Calculated properties

Q: What does PBE+D3(BJ) give for monoclinic ordered Hf0.8Zr0.2S2 (No. 12)?
A: The mean spacing of the layers is 5.748 Å.

Q: What does PBE+D3(BJ) give for monoclinic PtS2Se2Sn (No. 6)?
A: The mean spacing of the layers is 5.350 Å.

Task: estimate the PBE+D3(BJ) result for TiSnSe4 (P2/m).
Answer: mean spacing of the layers 5.823 Å

Task: estimate the r2SCAN+D3(BJ) result for monoclinic HfPt3S3Se5 (No. 6).
Answer: mean spacing of the layers 5.706 Å